Calculated properties

At the r2SCAN molecular dynamics level, one impact of a neutral 50 eV Ar atom on Si(100)-(2×1), with one H on each dimer atom (incident at 55° from the normal, on a line that passes 1.07 Å from H 1.4 Å above the top and 1.85 Å from Si at the top, slab at 0 K) (remark: not checked against measurements; one trajectory, not a mean) shows a rotational and vibrational kinetic energy of the SiH2 ejected from the front (as it comes clear) of 0.59 eV.